DFT results

Within LAK on r²SCAN geometries, an O atom (bonded to 3 In and 1 Zn; 3.94 Å from the defect) at interstitial H (charge -1; as a hydroxyl; nearest metals Zn at 2.1 Å, Zn at 2.4 Å, In at 2.7 Å, In at 2.8 Å and In at 2.9 Å) in indium zinc oxide (amorphous, 2 In per 1 Zn) (remark: such values missed their lab check; a learned potential made the glass; it may ionize in a larger cell; metals trap two of the electrons, and in HSE06 such forms are almost never as stable as charge +1) is found to have a C_Q (e²qQ/h) of ¹⁷O of -1.67 MHz.

An O atom (bonded to 1 In and 2 Ga; 2.93 Å from the defect) at interstitial H (charge -1; as H on metal; nearest metals Ga at 1.5 Å, Ga at 2.4 Å, Ga at 2.8 Å, Ga at 3.1 Å and Ga at 3.3 Å) in a-In–Ga–Zn–O with cation ratio In:Ga:Zn = 2:3:1 was studied in HSE06 on r²SCAN geometries (remark: such values missed their lab check; a learned potential made the glass; usually not the lowest form at this charge; includes a lasting rearrangement of the glass), where its C_Q (e²qQ/h) of ¹⁷O equals 4.35 MHz.

Within LAK on r²SCAN geometries, an O atom (bonded to 1 In, 1 Ga and 1 Zn; to 1 In, 2 Ga and 1 Zn without the defect; 2.78 Å from the defect) at an O vacancy (charge 0; the missing O was bonded to 1 Ga and 3 Zn; nearest metals Zn at 1.2 Å, Ga at 1.4 Å, Zn at 3.0 Å, Zn at 3.2 Å and Ga at 3.2 Å) in a-In–Ga–Zn–O with cation ratio In:Ga:Zn = 1:3:2 (remark: such values missed their lab check; a learned potential made the glass; includes a lasting rearrangement of the glass) is found to have a C_Q (e²qQ/h) of ¹⁷O of 2.23 MHz.

Within HSE06 on r²SCAN geometries, an O atom (bonded to 1 In, 1 Ga and 1 Zn; 2.83 Å from the defect) at an O vacancy holding two H (charge 0; as two H on metals; the missing O was bonded to 3 Ga and 1 Zn; nearest metals Ga at 1.7 Å, Ga at 2.0 Å, Ga at 2.4 Å, Zn at 2.7 Å and Ga at 3.5 Å) in a-In–Ga–Zn–O with cation ratio In:Ga:Zn = 1:4:1 (remark: such values missed their lab check; a learned potential made the glass) is found to have a C_Q (e²qQ/h) of ¹⁷O of 5.36 MHz.

Within LAK on r²SCAN geometries, an O atom (bonded to 3 Ga; 3.10 Å from the defect) at interstitial H (charge -1; as a hydroxyl; nearest metals Ga at 2.5 Å, Ga at 2.5 Å, Ga at 2.8 Å, Ga at 2.9 Å and Ga at 3.1 Å) in amorphous Ga2O3 (remark: such values missed their lab check; a learned potential made the glass; metals trap two of the electrons) is found to have a C_Q (e²qQ/h) of ¹⁷O of 5.59 MHz.

An O atom (bonded to 1 In and 3 Zn; 3.92 Å from the defect) at an O vacancy (charge +2; the missing O was bonded to 2 In and 2 Zn; nearest metals Zn at 2.2 Å, Zn at 2.7 Å, In at 2.8 Å, In at 3.0 Å and Zn at 3.1 Å) in indium zinc oxide (amorphous, 1 In per 2 Zn) was studied in LAK on r²SCAN geometries (remark: such values missed their lab check; a learned potential made the glass), where its C_Q (e²qQ/h) of ¹⁷O equals -2.50 MHz.

Within r2SCAN, an O atom (bonded to 2 In and 1 Ga; 3.44 Å from the defect) at an O vacancy holding one H (charge +1; as H on metal; the missing O was bonded to 4 In; nearest metals In at 2.2 Å, In at 2.2 Å, In at 2.5 Å, In at 2.6 Å and Ga at 3.6 Å) in amorphous In-Ga oxide (In:Ga = 2:1) (remark: such values missed their lab check; a learned potential made the glass) is found to have a C_Q (e²qQ/h) of ¹⁷O of 4.26 MHz and a η (EFG) of 0.69.

Within LAK on r²SCAN geometries, an O atom (bonded to 1 In and 2 Ga; 2.60 Å from the defect) at an O vacancy holding one H (charge -1; as H on metal; the missing O was bonded to 1 In and 2 Ga; nearest metals Ga at 1.7 Å, In at 1.8 Å, Ga at 2.2 Å, Ga at 3.2 Å and Ga at 3.3 Å) in indium gallium oxide (amorphous, 1 In per 5 Ga) (remark: such values missed their lab check; a learned potential made the glass; metals trap two of the electrons, and in HSE06 such forms are almost never as stable as charge +1) is found to have a C_Q (e²qQ/h) of ¹⁷O of 5.77 MHz.

Within HSE06 on r²SCAN geometries, an O atom (bonded to 1 In and 2 Ga; 2.81 Å from the defect) at interstitial H (charge +1; as a hydroxyl; nearest metals Ga at 2.3 Å, In at 2.7 Å, Ga at 3.1 Å, In at 3.3 Å and Ga at 3.3 Å) in indium gallium oxide (amorphous, 1 In per 2 Ga) (remark: such values missed their lab check; a learned potential made the glass) is found to have a C_Q (e²qQ/h) of ¹⁷O of 5.91 MHz.

An O atom (bonded to 2 In and 1 Zn; to 3 In and 1 Zn without the defect; 3.63 Å from the defect) at interstitial H (charge -1; as a hydroxyl; nearest metals Zn at 2.5 Å, Zn at 2.6 Å, In at 2.7 Å, In at 2.8 Å and In at 3.1 Å) in a-In–Ga–Zn–O with cation ratio In:Ga:Zn = 1:3:6 was studied in r2SCAN (remark: such values missed their lab check; a learned potential made the glass; metals trap two of the electrons, and in HSE06 such forms are almost never as stable as charge +1), where its C_Q (e²qQ/h) of ¹⁷O equals -3.78 MHz and its η (EFG) equals 0.64.

An O atom (bonded to 2 In and 1 Ga; 1.76 Å from the defect) at an O vacancy holding two H (charge +2; as one H on metal and a hydroxyl; the missing O was bonded to 3 In and 1 Ga; nearest metals In at 2.0 Å, In at 2.2 Å, Ga at 2.4 Å, In at 2.8 Å and In at 3.8 Å) in indium gallium oxide (amorphous, 1 In per 1 Ga) was studied in HSE06 on r²SCAN geometries (remark: such values missed their lab check; a learned potential made the glass), where its C_Q (e²qQ/h) of ¹⁷O equals 5.06 MHz.

Within HSE06 on r²SCAN geometries, an O atom (bonded to 1 In, 1 Ga and 1 Zn; 3.17 Å from the defect) at an O vacancy holding two H (charge 0; as two H on metals; the missing O was bonded to 2 In and 1 Ga; nearest metals In at 1.8 Å, Ga at 2.0 Å, In at 2.9 Å, Zn at 3.1 Å and In at 3.3 Å) in a-In–Ga–Zn–O with cation ratio In:Ga:Zn = 3:1:1 (remark: such values missed their lab check; a learned potential made the glass; includes a lasting rearrangement of the glass) is found to have a C_Q (e²qQ/h) of ¹⁷O of 5.06 MHz.

An O atom (bonded to 2 In and 1 Ga; 2.02 Å from the defect) at two interstitial H from a split H2 (charge 0; as one H on metal and a hydroxyl; the metals nearest to either H are In at 1.7 Å, Zn at 2.5 Å, Ga at 2.6 Å, In at 2.6 Å and Ga at 3.0 Å) in a-In–Ga–Zn–O with cation ratio In:Ga:Zn = 2:1:1 was studied in LAK on r²SCAN geometries (remark: such values missed their lab check; a learned potential made the glass; the structure isn't a minimum in HSE06), where its C_Q (e²qQ/h) of ¹⁷O equals 2.46 MHz.

An O atom (bonded to 3 In and 1 Zn; 2.85 Å from the defect) at an O vacancy holding two H (charge 0; as two H on metals; the missing O was bonded to 2 In and 1 Zn; nearest metals Zn at 1.9 Å, In at 2.2 Å, In at 2.4 Å, Zn at 3.2 Å and In at 3.4 Å) in indium zinc oxide (amorphous, 5 In per 1 Zn) was studied in LAK on r²SCAN geometries (remark: such values missed their lab check; a learned potential made the glass; the structure isn't a minimum in HSE06), where its C_Q (e²qQ/h) of ¹⁷O equals 1.37 MHz.

An O atom (bonded to 3 In and 1 Zn at 2.06 to 2.22 Å) in a-In–Ga–Zn–O with cation ratio In:Ga:Zn = 4:1:1 (defect-free, quenched sample 5) was studied in LAK on r²SCAN geometries (remark: such values missed their lab check; a learned potential made the glass), where its C_Q (e²qQ/h) of ¹⁷O equals 2.53 MHz.

An O atom (bonded to 3 Ga; 3.84 Å from the defect) at an O vacancy (charge 0; the missing O was bonded to 1 Ga and 2 Zn; nearest metals Ga at 1.5 Å, Zn at 1.6 Å, Zn at 2.5 Å, Ga at 3.2 Å and Ga at 3.5 Å) in gallium zinc oxide (amorphous, 5 Ga per 1 Zn) was studied in LAK on r²SCAN geometries (remark: such values missed their lab check; a learned potential made the glass), where its C_Q (e²qQ/h) of ¹⁷O equals 3.74 MHz.

Within LAK on r²SCAN geometries, an O atom (bonded to 1 Ga and 2 Zn; 2.90 Å from the defect) at an O vacancy holding one H (charge -1; as H on metal; the missing O was bonded to 2 Ga and 1 Zn; nearest metals Ga at 1.2 Å, Ga at 1.7 Å, Zn at 2.7 Å, Ga at 3.5 Å and Zn at 3.6 Å) in amorphous Ga-Zn oxide (Ga:Zn = 1:1) (remark: such values missed their lab check; a learned potential made the glass; metals trap two of the electrons) is found to have a C_Q (e²qQ/h) of ¹⁷O of 4.44 MHz.

Within LAK on r²SCAN geometries, an O atom (bonded to 3 In and 1 Zn at 2.09 to 2.21 Å) in indium zinc oxide (amorphous, 1 In per 3 Zn) (defect-free, quenched sample 7) (remark: such values missed their lab check; a learned potential made the glass) is found to have a C_Q (e²qQ/h) of ¹⁷O of 2.57 MHz.

An O atom (bonded to 1 In and 3 Zn at 1.98 to 2.17 Å) in indium zinc oxide (amorphous, 1 In per 5 Zn) (defect-free, quenched sample 3) was studied in r²SCAN with semicore states (remark: such values missed their lab check; a learned potential made the glass), where its C_Q (e²qQ/h) of ¹⁷O equals 1.31 MHz.

An O atom (neighbours Ga at 1.83 Å (which has 4 O), Ga at 1.85 Å (4 O), Zn at 2.14 Å (4 O); 3.19 Å from the defect) at an O vacancy (charge 0; the missing O was bonded to 1 In and 2 Zn; nearest metals Zn at 1.9 Å, Zn at 2.0 Å, Ga at 2.7 Å, In at 2.7 Å and Zn at 3.5 Å) in a-In–Ga–Zn–O with cation ratio In:Ga:Zn = 1:1:2 was studied in HSE06 on r²SCAN geometries (remark: such values missed their lab check; a learned potential made the glass), where its C_Q (e²qQ/h) of ¹⁷O equals 5.62 MHz and its η (EFG) equals 0.48.

Within LAK on r²SCAN geometries, an O atom (neighbours Zn at 1.96 Å (which has 4 O), Zn at 1.98 Å (4 O), Zn at 2.03 Å (4 O), In at 2.20 Å (5 O); 2.44 Å from the defect) at an O vacancy (charge 0; the missing O was bonded to 2 In and 2 Zn; nearest metals In at 1.6 Å, In at 1.9 Å, Zn at 2.3 Å, Zn at 2.7 Å and Zn at 2.9 Å) in amorphous In-Ga-Zn oxide (In:Ga:Zn = 5:1:6) (remark: such values missed their lab check; a learned potential made the glass) is found to have a C_Q (e²qQ/h) of ¹⁷O of 1.94 MHz and a η (EFG) of 0.88.

An O atom (bonded to 3 In; 3.17 Å from the defect) at an O vacancy (charge 0; the missing O was bonded to 1 In and 2 Zn; nearest metals In at 1.2 Å, Zn at 1.8 Å, Zn at 1.8 Å, In at 3.4 Å and Zn at 3.5 Å) in amorphous In-Zn oxide (In:Zn = 1:1) was studied in LAK on r²SCAN geometries (remark: such values missed their lab check; a learned potential made the glass), where its C_Q (e²qQ/h) of ¹⁷O equals 5.02 MHz.

Within r2SCAN, an O atom (bonded to 2 Ga and 1 Zn; 3.76 Å from the defect) at interstitial H (charge +1; as a hydroxyl; nearest metals Ga at 2.5 Å, Ga at 2.6 Å, Ga at 2.7 Å, Zn at 2.9 Å and Ga at 2.9 Å) in gallium zinc oxide (amorphous, 2 Ga per 1 Zn) (remark: such values missed their lab check; a learned potential made the glass; includes a lasting rearrangement of the glass) is found to have a C_Q (e²qQ/h) of ¹⁷O of 5.29 MHz and a η (EFG) of 0.48.

Within HSE06 on r²SCAN geometries, an O atom (bonded to 3 Ga; 3.82 Å from the defect) at interstitial H (charge +1; as a hydroxyl; nearest metals Ga at 2.5 Å, Ga at 2.5 Å, Zn at 2.9 Å, In at 3.0 Å and In at 4.0 Å) in a-In–Ga–Zn–O with cation ratio In:Ga:Zn = 1:2:1 (remark: such values missed their lab check; a learned potential made the glass; includes a lasting rearrangement of the glass) is found to have a C_Q (e²qQ/h) of ¹⁷O of 5.93 MHz.